DFT results

crystal	system	theory	remark	result
amorphous SiO₂ with 4.1×10¹⁴ OH/cm²	reaction Mo(CO)6 → Mo(CO)5* + CO at a full inhibitor layer of HCOOH (bound by HCOOH + OH* → CHO2* + H2O; 4.1 per nm²), 1.45 nm² supercell	ωB97M-V//r2SCAN+rVV10	not checked against measurements; an unconfirmed saddle; one patch of a glass that a learned potential made; the slab has a lower form	transition-state energy (relative to the separated reactants) 0.75 eV; activation barrier (from the adsorbed state) 1.33 eV; shift of the transition-state energy by the inhibitor (inhibited less uninhibited surface, each at its best site) 0.54 eV
amorphous SiBCN with 8 at.% H (Si₂₈B₂₄N₅₄C₈H₁₀ model)	reaction Si-N + H2 → Si-H + H-N of one molecule with one Si-N bond, typical-bond average, N = 3	r2SCAN on r2SCAN+rVV10 geometries	barely checked against measurements; the glass is a bond-switching model; this glass's gap and easiest reactions may be those of defects; probably about 0.2 eV too low, to judge by coupled cluster on molecules; many such bonds gave no path; at some sites the attacked bond doesn't fully break	transition-state energy (relative to the free gas and the empty glass) 2.74 eV; activation barrier (from the molecule's lowest state beside the bond) 2.43 eV
non-crystalline Si₃N₄ with 4.3 surface NH₂ and 4.3 surface NH per square nanometer	reaction [C2H2N3]* + HfCp(NMe2)3 → NMe2* + [C2H2N3]Hf(C5H5)(NMe2)2 (HfCp(NMe2)3 = (cyclopentadienyl)tris(dimethylamido)hafnium) at a full inhibitor layer of 1,2,4-triazole (bound by triazole + NH2* → C2H2N3* + NH3; 3.4 per nm²), less one molecule per cell,, 1.16 nm² supercell	r2SCAN+rVV10	not checked against measurements; a lower path may exist; its edge-sharing tetrahedra may be unusually reactive; one patch of a glass that a learned potential made; the slab has a lower form	transition-state energy (relative to the separated reactants) 1.04 eV; activation barrier (from the adsorbed state) 2.20 eV
bare W(110)	reaction HfCp(NMe2)3 → C11H22HfN3* + H* (by C-H scission; HfCp(NMe2)3 = (cyclopentadienyl)tris(dimethylamido)hafnium) at a full inhibitor layer of benzaldehyde (bound by benzaldehyde → C7H5O* + ½ H2; 2.0 per nm²), 1.48 nm² cell	optB88-vdW//r2SCAN+rVV10	not checked against measurements; an unconfirmed saddle	transition-state energy (relative to the separated reactants) 0.08 eV; activation barrier (from the adsorbed state) 1.09 eV; shift of the transition-state energy by the inhibitor (inhibited less uninhibited surface, each at its best site) 2.60 eV
pristine Pt(111)	reaction MoCl5 → MoCl4* + Cl* at a full inhibitor layer of (dimethylamino)trimethylsilane (bound by SiMe3(NMe2) → SiC5H14N* + ½ H2; 1.8 per nm²), 1.67 nm² supercell	optB88-vdW//r2SCAN+rVV10	not checked against measurements; an unconfirmed saddle; its electronic state is in doubt; the inhibitors move aside, over an unknown barrier	transition-state energy (relative to the separated reactants) -1.43 eV; activation barrier (from the adsorbed state) 0.20 eV; shift of the transition-state energy by the inhibitor (inhibited less uninhibited surface, each at its best site) 0.92 eV
amorphous HfO₂ with 6.7×10¹⁴ OH/cm²	reaction O-H* + Mo(C6H6)2 → O-Mo(C6H6)(C6H6·H)*, 1.19 nm² supercell	optB88-vdW//r2SCAN+rVV10	r2SCAN+rVV10 missed its lab check on barriers; a lower path may exist; a structure isn't fully relaxed; one patch of a glass that a learned potential made	transition-state energy (relative to the separated reactants) 0.37 eV
amorphous TiO2 with 4.1 OH per nm²	reaction Ru(tmm)(CO)3 → Ru(tmm)(CO)2* + CO (Ru(tmm)(CO)3 = tricarbonyl(trimethylenemethane)ruthenium) at a full inhibitor layer of butanethiol (bound by BuSH + OH* → C4H9S* + H2O; 2.7 per nm²), less one molecule per cell,, 1.46 nm² cell	rev-vdW-DF2//r2SCAN+rVV10	not checked against measurements; from a constrained structure, not a true saddle; one patch of a glass that a learned potential made	transition-state energy (relative to the separated reactants) 1.28 eV; activation barrier (from the adsorbed state) 1.81 eV; shift of the transition-state energy by the inhibitor (inhibited less uninhibited surface, each at its best site) 0.22 eV
bare Ru(0001)	reaction [C2H3N3]* + Ru(tmm)(CO)3 → [C2H3N3]Ru(tmm)(CO)2* + CO (Ru(tmm)(CO)3 = tricarbonyl(trimethylenemethane)ruthenium) at a full inhibitor layer of 1,2,4-triazole (bound by triazole → C2H3N3*; 3.8 per nm²), 1.57 nm² cell	rev-vdW-DF2//r2SCAN+rVV10	not checked against measurements; from a constrained structure, not a true saddle	transition-state energy (relative to the separated reactants) 1.18 eV; activation barrier (from the adsorbed state) 1.74 eV